First-principles data

compound, symmetry, theory, remark, result
trigonal InB3N4, P3m1, HSE06, -, cell parameter a 2.768 Å; cell parameter along the c axis 9.483 Å; mass density 5.365 g/cm3; mean nearest-neighbour distance 1.593 Å; shortest nearest-neighbor distance 1.475 Å
orthorhombic TiSnAg2S4, Pmn2_1, PBEsol, without LO-TO splitting, top zone-centre optical mode 428 cm⁻¹